Calculated properties

Task: estimate the r²SCAN result for Br trapped at a vacancy of Ru in RuAl [Pm-3m] (Br next to 8 Al and 6 Ru, including the vacancy's formation, Br taken from Br2 gas, removed Ru referred to the pure element) (remark: not checked against measurements).
Answer: solution energy E_sol excluding zero-point energy 3.55 eV and ZPE-corrected solution energy 3.55 eV

Q: What does optB86b-vdW on r2SCAN geometries give for an Au dopant on a N site in hexagonal niobium nitride (NbN) [#187] (rich limits set by the pure elements or spontaneous vacancies, ignoring other compounds) (remark: not checked against measurements)?
A: The defect formation energy of dissolved Au, Nb-rich chemical potentials, bulk Au reference is 8.22 eV and the defect formation energy of dissolved Au, N-rich chemical potentials, bulk Au reference is 10.89 eV.

Task: estimate the PBEsol on r2SCAN geometries result for Sc on Ti's site in TiSi2 [Fddd] (remark: not checked against measurements).
Answer: defect formation energy of dissolved Sc, chemical potentials fixed by bulk Sc and bulk Ti 0.83 eV

Q: What does r²SCAN give for interstitial Mn in NbB2 [P6/mmm] (remark: not checked against measurements; the ideal crystal is unstable in this method; it pushes an atom of B off its site)?
A: The heat of solution of Mn from bulk manganese is 6.04 eV.

Task: estimate the PBEsol on r2SCAN geometries result for Ga on the N site (Ga_N) in MoN (molybdenum nitride) [Pnma] (chemical potentials bounded by the elemental phases or spontaneous vacancy formation, competing compounds not considered) (remark: not checked against measurements; the perfect host can distort, which makes this less sure).
Answer: defect formation energy of dissolved Ga, Mo-rich chemical potentials, bulk Ga reference 4.11 eV and defect formation energy of dissolved Ga, N-rich chemical potentials, bulk Ga reference 5.18 eV

Task: estimate the r²SCAN result for F bound to the Zr vacancy in ZrC (zirconium carbide) [Fm-3m] (F in a Zr vacancy surrounded by 5 Zr and 2 C, C host atoms displaced from ideal sites, vacancy creation included, F supplied by HF decomposition to H₂, removed Zr to pure Zr) (remark: not checked against measurements).
Answer: solution energy E_sol excluding zero-point energy 5.42 eV and ZPE-corrected solution energy 5.35 eV

Q: What does DD-PBE0 on r2SCAN geometries give for an additional molybdenum atom in the amorphous Zr₂Al₂O₇ matrix (defect charge +6, E_F at mid-gap, mean over cells (lowest-energy site in each)) (remark: not checked against measurements; a learned potential made the glass)?
A: The dissolution energy with respect to a free Mo atom is -2.83 eV.

Q: What does HSE06 on r2SCAN geometries give for an added Bi atom in a-SiN:H (H content 20 at.%) (defect charge +1, E_F at mid-gap, mean over cells (lowest-energy site in each)) (remark: not checked against measurements; the glass is a bond-switching model; the guest binds to a flaw of the glass in some cells)?
A: The dissolution energy with respect to a free Bi atom is 0.33 eV.

Task: estimate the optB86b-vdW on r2SCAN geometries result for Cd on Al's site in Ta2AlC [P63/mmc] (remark: not checked against measurements).
Answer: defect formation energy of dissolved Cd, chemical potentials fixed by bulk Cd and bulk Al 1.02 eV

Q: What does PBEsol on r2SCAN geometries give for Zn on the Al site (Zn_Al) in intermetallic Ru₂Al₃ [I4/mmm] (most favorable crystallographically distinct site, rich conditions limited only by the pure elements or spontaneous vacancies, no other intermetallics or compounds included) (remark: not checked against measurements)?
A: The defect formation energy of dissolved Zn, Ru-rich chemical potentials, bulk Zn reference is 0.04 eV and the defect formation energy of dissolved Zn, Al-rich chemical potentials, bulk Zn reference is 1.16 eV.

Task: estimate the RPBE on r2SCAN geometries result for Si on Mo's site in Mo2C [Pbcn] (remark: not checked against measurements).
Answer: defect formation energy of dissolved Si, chemical potentials fixed by bulk Si and bulk Mo 1.93 eV

Task: estimate the RPBE on r2SCAN geometries result for Cd on the vanadium site (Cd_V) in VN (vanadium nitride) [P-6m2] (remark: not checked against measurements; a structure wasn't relaxed in its final electronic state).
Answer: defect formation energy of dissolved Cd, chemical potentials fixed by bulk Cd and bulk V 6.79 eV

Q: What does RPBE on r2SCAN geometries give for vanadium on the Pt site in intermetallic PtAl₂ [Fm-3m] (remark: not checked against measurements)?
A: The defect formation energy of dissolved V, chemical potentials fixed by bulk V and bulk Pt is 4.32 eV.

Task: estimate the r2SCAN+rVV10 on r2SCAN geometries result for an extra Co atom in amorphous SnO2 (charge +2, Fermi level at mid-gap, mean over cells' lowest sites) (remark: not checked against measurements; a learned potential made the glass).
Answer: insertion energy relative to bulk Co -2.95 eV and dissolution energy with respect to a free Co atom -7.84 eV

Task: estimate the RPBE on r2SCAN geometries result for Mn on the Si site (Mn_Si) in NbSi₂ (niobium silicide) [P6₂22] (remark: not checked against measurements).
Answer: defect formation energy of dissolved Mn, chemical potentials fixed by bulk Mn and bulk Si 1.26 eV

Task: estimate the optB86b-vdW on r2SCAN geometries result for Ti on the Si site (Ti_Si) in ZrSi₂ (zirconium silicide) [Cmcm] (most favorable crystallographically distinct site) (remark: not checked against measurements).
Answer: defect formation energy of dissolved Ti, chemical potentials fixed by bulk Ti and bulk Si 0.64 eV

Task: estimate the RPBE on rescaled r2SCAN geometries result for P trapped at a vacancy of N in TaN [P-62m] (P next to 5 Ta and 2 N, including the vacancy's formation, P taken from PH3 with release of H2, removed N referred to the pure element) (remark: not checked against measurements).
Answer: solution energy E_sol excluding zero-point energy 3.78 eV and energy of solution corrected for zero-point vibrations using r2SCAN frequencies 3.64 eV

Task: estimate the RPBE on r2SCAN geometries result for the Ir interstitial (Irᵢ) in Ta₂C (tantalum carbide) [P-3m1] (remark: not checked against measurements).
Answer: heat of solution of Ir from bulk iridium 5.09 eV

Q: What does r2SCAN+rVV10 give for one He atom in amorphous WO3 (at one cell's lowest site, centred 3.51 Å from the nearest atom of the undisturbed glass, closest contact He to O 3.50 Å) (remark: not checked against measurements; a learned potential made the glass; its cells are open ones, with large voids)?
A: The gas insertion energy E_ins (w.r.t. the free gas, negative for binding) is -0.02 eV and the zero-point energy correction to the solution energy is 0.01 eV.

Task: estimate the PBEsol on r2SCAN geometries result for Cr on the Si site (Cr_Si) in NiSi (nickel silicide) [Pnma] (chemical potentials bounded by the elemental phases or spontaneous vacancy formation, competing compounds not considered) (remark: not checked against measurements).
Answer: defect formation energy of dissolved Cr, Ni-rich chemical potentials, bulk Cr reference 1.20 eV and defect formation energy of dissolved Cr, Si-rich chemical potentials, bulk Cr reference 2.39 eV

Q: What does r²SCAN give for an extra Mg atom in amorphous Zn2SiO4 (charge 0, mean over cells' lowest sites) (remark: not checked against measurements; a learned potential made the glass; charge or spin leaves the guest in some cells)?
A: The insertion energy relative to bulk Mg is -2.30 eV and the dissolution energy with respect to a free Mg atom is -4.01 eV.

Task: estimate the PBEsol on r2SCAN geometries result for an additional cobalt atom in the amorphous MgAl₂O₄ matrix (defect charge +2, E_F at mid-gap, mean over cells (lowest-energy site in each)) (remark: not checked against measurements; a learned potential made the glass).
Answer: insertion energy relative to bulk Co 2.55 eV and dissolution energy with respect to a free Co atom -3.27 eV

Q: What does r²SCAN give for Pd on C's site in WC [P-6m2] (rich limits set by the pure elements or spontaneous vacancies, ignoring other compounds) (remark: not checked against measurements)?
A: The defect formation energy of dissolved Pd, W-rich chemical potentials, bulk Pd reference is 7.56 eV and the defect formation energy of dissolved Pd, C-rich chemical potentials, bulk Pd reference is 8.02 eV.

Task: estimate the r²SCAN result for an extra Ir atom in densified amorphous SiO₂ (defect charge +2, E_F at mid-gap, mean over cells (lowest-energy site in each)) (remark: not checked against measurements; the glass is a bond-switching model).
Answer: insertion energy relative to bulk Ir 7.19 eV and dissolution energy with respect to a free Ir atom 0.08 eV

Q: What does r²SCAN give for I bound to the Al vacancy in intermetallic Ni₂Al₃ [P-3m1] (most favorable of the nonequivalent Al sites, I surrounded by 5 Ni and 6 Al, counting the cost of creating the vacancy, chemical potentials of I from gaseous I2 and of Al from its elemental phase) (remark: not checked against measurements)?
A: The solution energy E_sol excluding zero-point energy is 3.44 eV and the ZPE-corrected solution energy is 3.46 eV.

Q: What does optB86b-vdW on r2SCAN geometries give for La on the Si site (La_Si) in TiSi (titanium silicide) [Pnma] (remark: not checked against measurements)?
A: The defect formation energy of dissolved La, chemical potentials fixed by bulk La and bulk Si is 4.81 eV.

Q: What does r2SCAN on r2SCAN+rVV10 geometries give for one Ar atom in amorphous phase of ZrSiO₄ (most favorable site in one cell, center to nearest glass atom 2.42 Å before insertion, shortest contact after insertion 2.65 Å for Ar–O) (remark: not checked against measurements; a learned potential made the glass)?
A: The gas insertion energy E_ins (w.r.t. the free gas, negative for binding) is 0.75 eV.

Q: What does optB86b-vdW on r2SCAN geometries give for a substitutional Sc atom (Sc_Nb) in Nb [Im-3m] (remark: not checked against measurements)?
A: The heat of solution of Sc from bulk scandium is 0.56 eV.

Q: What does PBEsol on r2SCAN geometries give for Ir on C's site in Ti3SiC2 [P63/mmc] (remark: not checked against measurements)?
A: The Ir impurity formation energy, referenced to bulk Ir and diamond is 5.39 eV.

Task: estimate the RPBE on r2SCAN geometries result for a substitutional Cr atom (Cr_Ta) in Ta [P4₂/mnm] (most favorable crystallographically distinct site) (remark: not checked against measurements).
Answer: heat of solution of Cr from bulk chromium 0.09 eV

Q: What does HSE06 on r2SCAN geometries give for an additional zinc atom in the amorphous ZrSiO₄ matrix (defect charge +1, E_F at mid-gap, mean over cells (lowest-energy site in each)) (remark: not checked against measurements; a learned potential made the glass; charge or spin leaves the guest in some cells)?
A: The dissolution energy with respect to a free Zn atom is -0.74 eV.

Task: estimate the PBEsol on r2SCAN geometries result for W on the Al site (W_Al) in V₂AlC (vanadium aluminum carbide) [P6₃/mmc] (remark: not checked against measurements).
Answer: defect formation energy of dissolved W, chemical potentials fixed by bulk W and bulk Al 1.39 eV